| Formula | Space group | Case | Theory | Remark | Result |
|---|---|---|---|---|---|
| WN | Pm$\bar{3}$m, cubic | bound O–vacancy pair, with the vacancy on the N site,, O next to 4 W | PBEsol on rescaled r2SCAN geometries | not checked against measurements; the lowest interstitial has a host atom off its site, which may take a high barrier to reach; in the undisturbed crystal it would dissolve less, bind to vacancies much more strongly and perhaps move faster | ZPE-uncorrected E$_{bind}$(O_i–vacancy) with attraction taken as positive 3.31 eV; E$_b$(O–vacancy) for interstitial O (positive = bound, incl. r²SCAN ZPE) 3.31 eV |
| NbN | P$\bar{6}$m2, hexagonal | bound O–vacancy pair, with the vacancy on the N site,, O next to 6 Nb and 2 N | r²SCAN | not checked against measurements | ZPE-uncorrected E$_{bind}$(O_i–vacancy) with attraction taken as positive 6.18 eV; E$_b$ of interstitial O to the vacancy (with ZPE, E$_b$ > 0 for attraction) 6.22 eV |